Simulation summary

r2SCAN, from the elastic constants run on Li2BaMg(PO4)2 (P-3, no. 147) finished: compressional wave speed in the polycrystal = 6.76 km/s, polycrystalline transverse sound velocity = 3.96 km/s, elastic Debye temperature = 584 K